Ge2Sb2Te5 [P1], P1 order with 50% unlike pairs | r²SCAN (remark: doubtful: it includes the strain energy of another functional's geometry) | relative energy E_rel (reference: Cm ordering): -2.433 meV per atom